Computed values

Crystal  Symmetry  System  Functional  Remark  Result
AlInO₃  R3m  uniaxially strained by +1.5% along [11-20], zero transverse strain  DFT-r2SCAN  -  energy relative to the unstrained cell 2.170 meV/atom; uniaxial stress, positive in tension 4.645 GPa
Mo₂WSTe₃Se₂  Cm  +3% biaxial strain in (001), no Poisson relaxation  BEEF-vdW  -  energy relative to the unstrained cell 20.72 meV/atom; mean in-plane stress, positive in tension 4.327 GPa
InGaSSe  R3m  -3% biaxial strain in the (0001) plane, other dimensions held  vdW-DF3-opt1  -  energy relative to the unstrained cell 17.15 meV/atom; mean in-plane stress, positive in tension -3.724 GPa
MgBeZn2Te4  R3m  -2.4% biaxial strain in the (10-10) plane  DFT-PBEsol  -  energy relative to the unstrained cell 9.096 meV/atom; mean in-plane stress, positive in tension -2.230 GPa
aluminum niobate (AlNbO₄)  I-4m2  under biaxial strain of -1% in the (001) plane  PET-OMat-S (machine-learned potential)  -  energy relative to the unstrained cell 2.464 meV/atom; mean in-plane stress, positive in tension -3.285 GPa
TaAs  I41md  +1.5% uniaxial strain along [001], other dimensions held  SevenNet-0+D3(BJ) (machine-learned potential)  -  energy relative to the unstrained cell 2.222 meV/atom; uniaxial stress, positive in tension 2.705 GPa
ZrRb₂Cl₂I₄  C2/m  +1.5% biaxial strain in (001), no Poisson relaxation  DFT-PBEsol  -  energy relative to the unstrained cell 1.520 meV/atom; mean in-plane stress, positive in tension 0.417 GPa
Pd₂Ta₃  I4/mmm  under biaxial strain of -1% in the (001) plane  DFT-r2SCAN  doubtful  energy relative to the unstrained cell 3.230 meV/atom
LaSe2  Immm  +1.5% biaxial strain in the (010) plane  DFT-PBEsol  -  energy relative to the unstrained cell 3.229 meV/atom; mean in-plane stress, positive in tension 1.192 GPa
ZnMgO₂  R-3m  under +5.4% shear between [0001] and [11-20]  rigid-ion Morse (force field)  -  energy relative to the unstrained cell 8.755 meV/atom; shear stress 5.613 GPa
Cd₅SSe₃Te  R3m  +1.2% uniaxial strain parallel to [11-20]  DFT-PBEsol  -  energy relative to the unstrained cell 0.534 meV/atom; uniaxial stress, positive in tension 0.508 GPa
Mg₂CaSb₂  P-3m1  +0.5% uniaxial strain parallel to [11-20]  BLYP  -  energy relative to the unstrained cell 0.152 meV/atom; uniaxial stress, positive in tension 0.325 GPa
Ag₂CuAu₃  C2/m  uniaxially strained by +3% along [010], zero transverse strain  PET-MAD-S 1.6 (machine-learned potential)  -  energy relative to the unstrained cell 5.779 meV/atom; uniaxial stress, positive in tension 3.593 GPa
Pb4CdSTe4  R-3m  +1.6% biaxial strain in the (0001) plane  PET-OMAD-S (machine-learned potential)  -  energy relative to the unstrained cell 2.050 meV/atom; mean in-plane stress, positive in tension 0.735 GPa
B1 zinc oxide  -  -1% uniaxial strain parallel to [111]  rigid-ion Morse (force field)  -  energy relative to the unstrained cell 0.861 meV/atom; uniaxial stress, positive in tension -3.029 GPa
RbBrF2  R-3m  -0.75% biaxial strain in the (0001) plane  DFT-r2SCAN  -  energy relative to the unstrained cell 0.169 meV/atom; mean in-plane stress, positive in tension -0.133 GPa
PbHfSr₄O₈  P2/m  under +2.25% shear between [001] and [010]  r²SCAN+SOC  -  energy relative to the unstrained cell 1.534 meV/atom; shear stress 1.434 GPa
Pt₂PbSrBa₂O₆  Cm  under biaxial strain of -0.8% in the (010) plane  DFT-r2SCAN  -  energy relative to the unstrained cell 1.300 meV/atom; mean in-plane stress, positive in tension -1.598 GPa
MoNb₅  Cmmm  -2.4% uniaxial strain parallel to [010]  MACE-MPA-0 (machine-learned potential)  -  energy relative to the unstrained cell 1.012 meV/atom; uniaxial stress, positive in tension -1.046 GPa
NaCl-type cadmium sulfide  -  -0.5% uniaxial strain parallel to [111]  MS-B86bl  -  energy relative to the unstrained cell 0.217 meV/atom; uniaxial stress, positive in tension -0.454 GPa
ScBaSiF  P4/nmm  under biaxial strain of +0.75% in the (100) plane  MACE-MPA-0 (machine-learned potential)  -  energy relative to the unstrained cell 0.647 meV/atom; mean in-plane stress, positive in tension 0.539 GPa
HfZr2SiC4  P3m1  -0.75% biaxial strain in the (11-20) plane  DFT-PBEsol  -  energy relative to the unstrained cell 1.287 meV/atom; mean in-plane stress, positive in tension -1.873 GPa
Al₄SiGe₃P₄  Cm  +2% biaxial strain in (001), no Poisson relaxation  DFT-PBEsol  -  energy relative to the unstrained cell 10.06 meV/atom; mean in-plane stress, positive in tension 3.662 GPa
In₃ZnAg₄La₂  Amm2  under +4.5% shear between [100] and [010]  HSE12  -  energy relative to the unstrained cell 6.127 meV/atom; shear stress 1.682 GPa